Calculated properties

alumina(01-12) (R-3c) grown on beryllium oxide (10-10) (P63mc) | r2SCAN+rVV10 | work of separation W_sep: 1.18 J m-2 | minimum distance across the interface d_min: 1.62 Å | interfacial dipole: 0.00477 eV
I-42d CuInSe2(110) on F-43m ScNiSb(110) | r2SCAN+rVV10 | work of separation W_sep: 1.85 J m-2 | minimum distance across the interface d_min: 2.39 Å | interfacial dipole: 0.771 eV
platinum(100) (Fm-3m) grown on NaRhO2(10-14) (R-3m) | r2SCAN+rVV10 (remark: this method failed a lab check: work of separation) | work of separation W_sep: 2.09 J m-2
RbLaSe2(10-14) (R-3m) grown on barium stannate (100) (Pm-3m) | r2SCAN+rVV10 | work of separation W_sep: 0.990 J m-2 | minimum distance across the interface d_min: 2.40 Å | interfacial dipole: -0.161 eV
LiC(011) (Immm) grown on Rb2HgO2(001) (I4/mmm) | r2SCAN+rVV10 | work of separation W_sep: 0.408 J m-2 | minimum distance across the interface d_min: 1.82 Å | interfacial dipole: 2.21 eV
Bi3Se4(0001) (R-3m) grown on silver gallium telluride (101) (I-42d) | r2SCAN+rVV10 (remark: this method failed a lab check: work of separation) | work of separation W_sep: 0.226 J m-2
ZrPtGe(100) (Pnma) grown on yttrium disilicide (101) (I41/amd), coincidence cell 3 | r2SCAN+rVV10 | work of separation W_sep: 3.43 J m-2 | minimum distance across the interface d_min: 2.43 Å | V_CPD: -1.09 eV
NdPt2(110) (Fd-3m) grown on lanthanum aluminate (10-14) (R-3c) | r2SCAN+rVV10 (remark: this method failed a lab check: work of separation) | work of separation W_sep: 1.91 J m-2
aluminum fluoride (10-14) (R-3c) grown on copper indium diselenide (110) (I-42d) | r2SCAN+rVV10 | work of separation W_sep: 0.577 J m-2 | minimum distance across the interface d_min: 2.23 Å | interfacial dipole: 1.38 eV
yttrium oxyfluoride (0001)–iridium(111) interface | r2SCAN+rVV10 (remark: this method failed a lab check: a work of adhesion's change between two substrates) | work of separation W_sep: 0.550 J m-2 | W_adh (upper limit 2 × metal surface energy): 0.550 J m-2 | contact angle (CA): 144 deg
tantalum carbide (001)–barium(110) interface | r2SCAN+rVV10 | work of separation W_sep: 1.33 J m-2 | W_adh (upper limit 2 × metal surface energy): 0.798 J m-2 | contact angle (CA): 0 deg | vertical distance across the interface: 2.77 Å
C2/c SrGeO3(11-1) on P63/mmc YCuO2(10-10) | r2SCAN+rVV10 | work of separation W_sep: 0.997 J m-2 | minimum distance across the interface d_min: 2.24 Å | interfacial dipole: -0.700 eV
sodium(100) (Im-3m) grown on PaIr3(100) (Pm-3m) | r2SCAN+rVV10 | work of separation W_sep: 2.03 J m-2 | minimum distance across the interface d_min: 2.88 Å | V_CPD: -2.51 eV
Al-terminated Ta2AlC(0001)–silver(001) interface | r2SCAN+rVV10 | work of separation W_sep: 2.59 J m-2 | W_adh (upper limit 2 × metal surface energy): 2.59 J m-2 | contact angle (CA): 0 deg | vertical distance across the interface: 2.06 Å
platinum(100) (Fm-3m) grown on zirconium silicon selenide (001) (P4/nmm) | r2SCAN+rVV10 | work of separation W_sep: 1.93 J m-2 | minimum distance across the interface d_min: 2.33 Å | V_CPD: 0.855 eV
antimony telluride (0001) (R-3m) grown on cesium peroxide (010) (Immm) | r2SCAN+rVV10 | work of separation W_sep: 0.400 J m-2 | minimum distance across the interface d_min: 3.55 Å | interfacial dipole: 1.80 eV